First-principles data

When a neutral Te-on-In antisite in KInTe2 in I4/mcm (32-atom cell) is calculated with DFT (PBEsol), the net spin magnetic moment per cell is 0.987 Bohr magnetons and the largest local magnetic moment (spin contribution) is 0.250 Bohr magnetons. We ran DFT (PBEsol) on a thin film exposing the (11-20) face of CuO2Br (about 9 Å thick (on the ordered crystal's own axes), with Ni for the outermost Cu) and found that its average nearest-neighbour interatomic distance is 1.932 angstrom, its geometric thickness (center to center of the outermost atoms) is 8.100 angstrom and its nearest-neighbor distance between a substituted site and the rest of the film is 1.807 angstrom. When the (110) tetragonal Ti3Pt5 surface in P4/mmm (4.7 Å film) is calculated with DFT (r2SCAN), the surface energy σ is 1.6 J m⁻². We ran SevenNet-l3i5 (machine-learned potential) on a neutral Cu_Ni center in orthorhombic NiCu5 in Amm2 (36-atom cell, Ni-rich) and found that its formation energy E_f is -0.1 eV. We ran hybrid DFT (HSE06) on Cd substituting for Pd in SrPdIn in Pnma (1 in 8) and found that its density of electronic states g(E) within roughly 0.4 eV on either side of the Fermi level is 0.409 states/eV per atom. We ran HSE06+D3 on a 2D slab of monoclinic HgPtCl6 in C2/m (1 layer) and found that its cleavage energy Ecl is 0.2 J m⁻². When monoclinic FeCoTe4 in P2/m is calculated with hybrid DFT (HSE06) (remark: doubtful: it includes the strain energy of another functional's geometry), the formation energy per atom is -0.1 eV/atom. When the (10-10) trigonal Fe5Si surface in P-3m1 (6.8 Å film) is calculated with hybrid DFT (HSE06), the calculated bandgap is 0.0 eV. We ran DFT (PBEsol) on a (001) film of Mg3PdIn (about 9 Å thick (on the ordered crystal's own axes), with Sn for the outermost In) and found that its average nearest-neighbour interatomic distance is 2.713 angstrom, its geometric thickness (center to center of the outermost atoms) is 6.759 angstrom and its nearest-neighbor distance between a substituted site and the rest of the film is 2.783 angstrom. We ran hybrid DFT (HSE06) on triclinic In7GaPAs7 in P1 and found that its calculated widest band gap in the vicinity of the Fermi level is 0.532 eV and its calculated E_gap (HOMO-LUMO) is 0.532 eV. When a Pb_Pd center (site 3 of 4) in triclinic Pd2BiO4 in P-1 (1 in 8) is calculated with r²SCAN+SOC, the density of electronic states g(E) within roughly 0.4 eV on either side of the Fermi level is 0.164 states/eV per atom. We ran r²SCAN+D3(BJ)+SOC on the (001) cubic SrPtGe surface in P213 (13.2 Å film) and found that its calculated bandgap is 0.0 eV. We ran hybrid DFT (HSE06) on monoclinic Co3Cu5 in P2/m and found that its calculated bandgap is 0.0 eV. We ran hybrid DFT (HSE06) on orthorhombic ZrMnZn2Cu2 in Imm2 and found that its magnetic moment is 0.5 μB/atom. When RuAgCuO4 in Imma is calculated with DFT (LDA), the density of electronic states g(E) within roughly 0.4 eV on either side of the Fermi level is 0.721 states/eV per atom and the largest local magnetic moment (spin contribution) is 0.008 Bohr magnetons. We ran MACE-MPA-0 (machine-learned potential) on cubic Zr3Al2O in P4132 and found that its formation energy per atom is -1.2 eV/atom. When the (001) surface of KNaZnSe2 in C2/c (10.8 Å film) is calculated with DFT (PBEsol), the calculated bandgap is 1.9 eV. We ran HISS+SOC on the (11-20) trigonal Ga3AlPSb3 surface in P3m1 (6.3 Å film) and found that its calculated bandgap is 1.2 eV. We ran DFT (LDA) on a 2D slab of monoclinic Nb2RhS6 in C2/m (2 layers) and found that its density of electronic states g(E) within roughly 0.2 eV on either side of the Fermi level is 0.332 states/eV per atom. When Nb substituting for Bi in rhombohedral BiAlO3 in R3c (1 in 8) is calculated with hybrid DFT (HSE06), the calculated widest band gap in the vicinity of the Fermi level is 2.422 eV, the calculated E_gap (HOMO-LUMO) is 1.523 eV, the net spin magnetic moment per cell is 2 Bohr magnetons and the largest local magnetic moment (spin contribution) is 1.511 Bohr magnetons. When monoclinic Ba3SrCu2As2O2 in Pm is calculated with r²SCAN+rVV10, the V/N is 23 Å3/atom. When tetragonal Ca4GeTe5 in I4/mmm is calculated with DFT (r2SCAN), the V/N is 32 Å3/atom. We ran DFT (r2SCAN) on orthorhombic HfPdAu2 in Pmmn and found that its calculated bandgap is 0.0 eV. We ran hybrid DFT (HSE06) on an As_N center in tetragonal Ba2PdCuN in P4/mmm (1 in 6) and found that its substitutional energy is -0.4 eV. We ran DFT (r2SCAN) on a Sb_In center in cubic InTe (indium monotelluride) in Fm-3m (3.7% Sb) (remark: doubtful: the k-mesh, or the interpolation on it, may be too coarse) and found that its density of electronic states g(E) within roughly 0.4 eV on either side of the Fermi level is 0.474 states/eV per atom. When a neutral Fe_Ni center (next to 4 B, 5 Fe and 6 Ni) in orthorhombic Fe5Ni3B4 in Amm2 (36-atom cell, from the pure elements) is calculated with hybrid DFT (HSE06) (remark: doubtful: it includes the strain energy of another functional's geometry), the formation energy E_f is 0.2 eV. When an Ag_Zn center in chalcopyrite zinc germanium phosphide in I-42d (1 in 10) is calculated with WC (remark: doubtful: it includes the strain energy of another functional's geometry), the substitutional energy is 1.5 eV. When a Cd_Al center (8-fold site) in tetragonal NbCo2Al3 in P4/mmm (1 in 12) is calculated with r²SCAN+rVV10, the density of electronic states g(E) within roughly 0.4 eV on either side of the Fermi level is 0.469 states/eV per atom. We ran hybrid DFT (HSE06) on the (001) orthorhombic Pd8InSn2 surface in Immm (18.2 Å film) (remark: doubtful) and found that its density of electronic states g(E) within roughly 0.2 eV on either side of the Fermi level is 0.258 states/eV per atom. When Ti5Ru4Al in P4/mmm is calculated with PBEsol+DMFT, the calculated bandgap is 0.0 eV. When a sheet of AgAuCl4 is calculated with WC, the electron affinity is 5.9 eV. When the (100) surface of Sr2GaNbO6 in I4/m (8.3 Å film) is calculated with hybrid DFT (HSE06), the VBM depth below vacuum is 6.8 eV.